Formula, Space group, Case, Theory, Remark, Result
amorphous InGaZnO4 with a low mass density of 4.75 g cm⁻³, -, "In atom (bonded to 5 O; 3.60 Å from the defect) at interstitial H (charge +1; as a hydroxyl; nearest metals In at 2.7 Å, In at 2.8 Å, Zn at 2.9 Å, In at 3.2 Å and In at 3.6 Å)", HSE06 on r2SCAN geometries, "such values missed their lab check, which had only other elements; a learned potential made the glass; includes a lasting rearrangement of the glass", quadrupole coupling C_Q of ¹¹⁵In 276 MHz
P2/Ru(0001), -, -, rev-vdW-DF2, "a pose with a barely broken bond is lower; some starts fell apart, so it may be short-lived", net Bader charge on the adsorbate -0.19 e; work function change on adsorption (one adsorbate per 1.02 nm²) -0.04 eV; highest harmonic wavenumber of the adsorbate 377 cm-1
In-Ga-O in the amorphous phase (In:Ga at. ratio 3:1), -, "O atom (bonded to 3 In at 2.08 to 2.10 Å), pristine, quenched model 4", HSE06 on r2SCAN geometries, such values missed their lab check; a learned potential made the glass, quadrupole coupling C_Q of ¹⁷O 6.38 MHz
"methyl-terminated amorphous SiO2 with residual OH (2.8 Si-CH3 and 1.4 OH per nm²), a model of SiOCH", -, "reaction OH* + BuPO3H2 → O2P(OH)Bu* + H2O (BuPO3H2 = butylphosphonic acid), 1.45 nm² periodic slab model", r2SCAN+rVV10, one patch of a glass that a learned potential made; the slab may have a lower form, Bader charge of the reacting Si atom at the transition state 3.36 e; Bader charge of the reacting H atom at the transition state 0.66 e
reactant complex of the gas-phase ligand exchange Al(CH3CH(CH3)O)(CH3)2 + BH3 → AlH(CH3)2 + BH2OCH(CH3)2, -, in the singlet electronic state, r2SCAN-D4//ωB97X-D3(BJ), not checked against measurements, enthalpy at 298 K relative to the separated reactants -139.6 kJ/mol
pristine Pt(111), -, "tricarbonyl(cycloheptatriene)molybdenum adsorbed, supercell area 1.07 nm², p_gas = 10 Pa", transition-state theory on r2SCAN+rVV10, "a lower, reacted state exists; crowded by its periodic images; its electronic state is in doubt; the adsorbed molecule has a nearly broken bond", "log10 of the equilibrium fractional coverage by the intact molecule, ignoring reactions (250 °C) 0.0"
gaseous MoBr(CO)3⁺, -, cation of: bromotricarbonylmolybdenum, ωB97M-V//ωB97X-D3(BJ), -, ground-state spin multiplicity 3
diamond cubic Si, Fd-3m, interstitial As, DD-RSH-CAM, -, "distance from the As atom to its nearest neighbour, Si (charge +1) 2.35 Å; distance from the As atom to its nearest neighbour, Si (charge 0) 2.28 Å; distance from the As atom to its nearest neighbour, Si (charge -1) 2.22 Å"